rev-vdW-DF2 run on CH3NCH(ads) on CoSi2(111) with Si termination (remark: this method missed its lab check) finished: formation energy E_f with respect to gaseous CH4, NH3 and H2 = 1.89 eV
optB88-vdW on rev-vdW-DF2 geometries run on bare Mo(110), ordered monolayer of the amine C4H11N (R-NH2 → RNH2*, R = butyl), 4.77 molecules per nm², 1 per cell (remark: not checked against measurements; noisy by about 0.05 eV) finished: bare-substrate work function = 4.84 eV
r2SCAN run on glassy InGaZnO4, O atom (bonded to 1 In and 3 Zn; to 1 In and 2 Zn without the defect; 2.60 Å from the defect) at interstitial H (charge -1; as H on metal; nearest metals Zn at 1.8 Å, Ga at 1.8 Å, In at 2.1 Å, In at 2.7 Å and Zn at 3.1 Å) (remark: such values missed their lab check; a learned potential made the glass; usually not the lowest form at this charge) finished: ¹⁷O quadrupolar coupling constant C_Q = -3.57 MHz, quadrupole asymmetry parameter η = 0.73
HSE06 on r2SCAN+rVV10 geometries run on AlN, layered hexagonal, buckling suppressed by constraint, B dopant on 8.33% of cation sites, in-plane lattice fixed to that of wurtzite (0001) at +2% biaxial strain, one Al44B4N48 special quasirandom structure (remark: not checked against measurements) finished: film energy relative to the wurtzite-type film = 283.9 meV per formula unit
r2SCAN+rVV10 on r2SCAN geometries run on extra K atom in borophosphosilicate glass at a 3:2:14 ratio of B to P to Si, q = +1, EF = Eg/2 above the VBM, average of the lowest-energy sites of all cells (remark: not checked against measurements; the glass is a bond-switching model) finished: dissolution energy relative to bulk K = -2.91 eV, formation energy with μ_K set to the energy of an isolated K atom = -3.82 eV
HSE06 run on diamond cubic silicon, Ta interstitial (remark: a lower state may be missing; spin-orbit coupling matters here, and is left out; less sure for a partly filled d or f shell; this method missed its lab check) finished: (-/0) acceptor level above the valence band = 1.02 eV, (-/0) acceptor level below the conduction band = 0.12 eV [experimental value: Si (Fd-3m): defect level below the conduction band 0.22 eV (for Ta, acceptor, probably interstitial), defect level below the conduction band 0.22 eV (for Ta, acceptor, interstitial)]
rev-vdW-DF2//r2SCAN+rVV10 run on rearranged form of amorphous Al2O3 with F, after adsorbing 7.2 HF per nm², removal of one surface atom as H2O(g), 1.11 nm² cell (remark: not checked against measurements; a rebuilt layer, which a real surface needn't reach; an upper bound; one patch of a glass that a learned potential made) finished: energy of removal at the most favourable site found, using surface ligands where any are needed = 1.13 eV
ωB97M-V//r2SCAN+rVV10 run on amorphous HfO2 with 6.7 F/nm², reaction Hf(OCH3)* + F* + Si(CH3)3(OCH3)(g) → Hf(OCH3)2* + SiF(CH3)3(g) at a top Hf atom (originally bonded to 5 F and 1 O), 1.19 nm² slab cell (remark: not checked against measurements; one patch of a glass that a learned potential made; the surface is metastable, as it has a lower form) finished: reaction energy of the ligand's uptake = -0.51 eV
r2SCAN+rVV10 run on low-cristobalite SiO2(101) (single-silanol coverage: 4.9 nm⁻²), band of the O-H stretch of OH bonded to Si (one mode per cell) at the reacting site after the step O-H* + Hf(OMe)4 → O-Hf(OMe)3* + MeOH, 1.6 nm² per periodic cell (remark: such values missed their lab check in r2SCAN+rVV10; the product may have lower forms) finished: harmonic frequency ω = 3807 1/cm, anharmonicity-corrected wavenumber (Morse model) = 3621 1/cm, harmonic frequency of the deuterated isotopologue (D replacing H) = 2772 1/cm
r2SCAN on HSE06 geometries run on wurtzite aluminum nitride [P6_3mc, #186], Al on the N site, charge -1, spin 1/2, about Cs symmetry, nucleus: N with 4 Al at 1.86 to 1.91 Å, 3.15 Å from the atom with the most spin, mean of 2 alike (remark: the sign means little, as η is near 1) finished: e²Qq/h (¹⁴N) = 0.42 MHz
rev-vdW-DF2 run on CH3N(CH)CH3_ads on ruthenium (0001) (remark: this method missed its lab check; some starts fell apart, so it may be short-lived) finished: formation energy E_f with respect to gaseous CH4, NH3 and H2 = 1.91 eV
ωB97M-V//ωB97X-D3(BJ) run on gaseous TaBr, name: tantalum monobromide finished: contribution of tantalum 5d atomic orbitals to the molecular orbital holding the excess electron in the relaxed anion = 92 %, contribution of bromine 4p atomic orbitals to the molecular orbital holding the excess electron in the relaxed anion = 4 %, root-mean-square radius of the excess electron's orbital at the optimized anion geometry = 1.5 Å
PBE0-D3(BJ)//ωB97X-D3(BJ) run on pre-reaction complex of the gas-phase ligand exchange RhCl(CO)2 + SiH3N(CH3)2 → Rh(N(CH3)2)(CO)2 + SiH3Cl, in the singlet electronic state (remark: not checked against measurements) finished: ΔH_298 with respect to the isolated reactants = -131.2 kJ mol⁻¹
RPBE//rev-vdW-DF2 run on N2H4(ads) → 2 NH2(ads) on W(110) finished: forward activation barrier from the adsorbed reactant = 0.26 eV, apparent activation barrier, referenced to the gas-phase reactant = -0.77 eV
r2SCAN with HSE06 band edges run on wurtzite gallium(III) nitride, Ba substituting for Ga (remark: this method missed its lab check) finished: most positive stable charge state = 1 e, lowest stable charge state q = -1 e
PBEsol ΔSCF on HSE06+D3(BJ) geometries run on a-Al2O3/SnO(001), O atom (bonded to 3 Al at 1.79 to 1.99 Å; 1.6 Å into the amorphous Al2O3 from the interface) in a stack (remark: atoms' shifts narrowly missed their lab check; one small model of the interface; includes this model's interface dipole) finished: ΔEB(O 1s) referenced to the average line position inside the SnO = 1.00 eV, initial-state component of the oxygen 1s chemical shift from the mean peak position inside the SnO = -0.61 eV, final-state part of the O 1s CLS (vs. SnO interior mean) = 1.61 eV
r2SCAN+rVV10 run on Cu2O(100) with a bridging OH density of 5.6 nm⁻², as a model of the native oxide on Cu, reaction Ru(acac)2(CO)2 → Ru(acac)2(CO)* + CO (Ru(acac)2(CO)2 = bis(acetylacetonato)dicarbonylruthenium), in-plane cell area 1.43 nm² finished: newly formed Ru-O bond length in the product = 2.13 Å
RPBE run on nickel monosilicide (NiSi) [Pnma, #62], isostructural with MnP, axes chosen so that b < a < c, pulled parallel to [011], only the axial stress nonzero (remark: not well converged with the k-mesh, so an early peak may not be real) finished: true stress at 1% tensile strain = 2.01 GPa, true stress at 2.5% tensile strain = 4.73 GPa, true stress at 5% tensile strain = 7.78 GPa, true stress at 6.2% tensile strain = 8.39 GPa, true stress at 7.5% tensile strain = 8.55 GPa, true stress at 10% tensile strain = 8.33 GPa
PBE0-D3(BJ)//ωB97X-D3(BJ) run on gas-phase reaction HfCpCl3 + B(OH)(OSiH3)2 → Hf(OB(OSiH3)2)Cl3 + CpH, second reactant: a molecular model of boron's hydroxyl; surface modeled: silica (remark: not checked against measurements; another of the model's groups binds in the highest saddle, which may lie too low; part of the path wasn't followed, so the barrier may be higher) finished: activation enthalpy at 298 K relative to the separated reactants on the singlet surface = 67.7 kJ mol⁻¹
PBEsol run on 12.1 N atoms per nm² between two CsCl-type NiAl(110) crystals, lower layer first, close-packed rows parallel (remark: the same calculation in r2SCAN missed its lab check; an idealized interface; the parted faces rebuild; a lower structure may exist) finished: W_sep,min = 2.66 J/m²
PBEsol run on fcc gold, H diffusing interstitially, path: the lowest for long-range travel (remark: this method missed its lab check) finished: migration volume ΔVm = ∂Em/∂P = -0.9 Å³, strain derivative of the migration barrier for biaxial strain in the (111) plane (tensile positive) = 6 meV/%, min. dE_m/dε over orientations (uniaxial stress ∥ [100], tensile ε > 0) = -1 meV/%, maximum strain derivative of the migration barrier over orientations, uniaxial stress along [100] (tensile strain positive) = 4 meV/%
ωB97M-V//ωB97X-D3(BJ) run on gas-phase dissociative electron attachment e⁻ + SiCl3(NMe2) → SiCl3 + NMe2⁻ (remark: not checked against measurements) finished: minimum energy thermochemically required for the reaction at 0 K = 3.75 eV
RPBE-D3//r2SCAN+rVV10 run on SiHMe3 adsorbed on bare β-Ga2O3(010), molecular adsorption, coverage 0.73 nm⁻² (remark: not checked against measurements; the surface is metastable, as it has a lower form; at best metastable, as a reacted form is lower in r2SCAN+rVV10) finished: adsorption energy (negative if bound) = -0.92 eV
r2SCAN run on amorphous In-Ga-O with In:Ga = 3:1, Ga atom (neighbours O at 1.86, 1.91 and 1.97 Å; H at 1.54 Å; nearest metal In at 3.15 Å; 1.54 Å from the defect) at interstitial H (charge -1; as H on metal; nearest metals Ga at 1.5 Å, Ga at 3.0 Å, In at 3.0 Å, Ga at 3.1 Å and Ga at 3.2 Å) (remark: such values missed their lab check; a learned potential made the glass; usually not the lowest form at this charge) finished: quadrupole interaction constant C_Q of the ⁷¹Ga nucleus = 29.9 MHz, quadrupole asymmetry parameter η = 0.83
RPBE run on single rhodium adatom at a close-packed step of Ir(100) (remark: the same calculation in r2SCAN+rVV10 missed its lab check on metal adatoms) finished: ΔE_ads at the bottom of the step, from the free atom (negative for exothermic adsorption) = -5.200 eV
rev-vdW-DF2 run on F-covered NbSi2(10-12) surface with Si termination (atomic F adlayer), slab cell with a surface area of 1.53 nm² (remark: not checked against measurements; the surface itself rearranges; lies above a mixture of thinner and denser layers in rev-vdW-DF2) finished: average formation energy per adsorbate at a coverage of 5.9 nm⁻², relative to gas-phase F2 = -3.97 eV
CCSD(T)//ωB97X-D3(BJ) run on gaseous RhI, name: rhodium monoiodide (remark: not checked against measurements; spin-contaminated; probably a little low, as the bonds to iodine come out too short) finished: electron affinity (vertical) = 1.67 eV, vertical detachment energy of the anion = 1.67 eV
DD-PBE0 on r2SCAN geometries run on extra zinc atom in organosilicate glass (SiCOH) in which every Si bears one methyl group, q = +1, EF = Eg/2 above the VBM, average of the lowest-energy sites of all cells (remark: not checked against measurements; the glass is a bond-switching model) finished: formation energy with μ_Zn set to the energy of an isolated Zn atom = 0.80 eV
r2SCAN run on Al3Sc(111)/O-terminated α-quartz SiO2(0001) coincidence interface with Cl substituted on Al sites, one impurity atom per 0.87 nm², near-coincidence match of 3:4 surface cells, in-plane rotation 30°, misfit accommodated by straining SiO2 1.7% and 1.7% (remark: not checked against measurements; an idealized interface, with no sites tried inside the SiO2; the partner has distorted; a lower structure may exist; a lower, rearranged form isn't counted; the conductor would break within itself first; the fracture surfaces are metastable; the bare oxygen-rich face may have a lower form) finished: E_seg,FS (substitutional site in bulk Al3Sc, solute on the Al3Sc fracture surface, negative if favourable) = -4.19 eV
HSE06 (partly with r2SCAN force constants) + T-matrix and Boltzmann transport run on rock-salt magnesia, Cu interstitial, q = +1, defect density 1×10²⁰ cm⁻³, without phonon-carrier scattering (remark: the same calculation in r2SCAN missed its lab check on dopants that give free carriers; the defect's scattering is probably a little low; rough, as an atom is too loosely held to be harmonic) finished: mean phonon-defect scattering rate at 2 THz (force-constant perturbation only) = 910 ns⁻¹, mean phonon-defect scattering rate at 3 THz (force-constant perturbation only) = 770 ns⁻¹, mean phonon-defect scattering rate at 4 THz (force-constant perturbation only) = 310 ns⁻¹, mean phonon-defect scattering rate at 6 THz (force-constant perturbation only) = 320 ns⁻¹, mean phonon-defect scattering rate at 8 THz (force-constant perturbation only) = 180 ns⁻¹, mean phonon-defect scattering rate at 12 THz (force-constant perturbation only) = 300 ns⁻¹
DD-PBE0 on HSE06 geometries run on monoclinic zirconium dioxide, Al substituting for Zr, charge +1, spin 1, about C1 symmetry, nucleus: Zr with 7 O at 2.03 to 2.28 Å, 2.28 Å from the atom with the most spin (remark: a lower, rearranged state exists) finished: quadrupole interaction constant eQV_zz/h for zirconium-91 = -43.0 MHz, site spin magnetisation (Voronoi-cell integration) = -0.022 electrons
PBEsol run on w-AlN:Gd with Gd at 8.33% of cation sites, fully relaxed, single Al44Gd4N48 SQS, single domain (remark: the same calculation in r2SCAN+rVV10 missed its lab check) finished: d33 = 8.1 pm/V, d31 = -3.4 pm/V, d15 = -3.7 pm/V, substrate-clamped piezoelectric response d33,f along c = 5.56 pm/V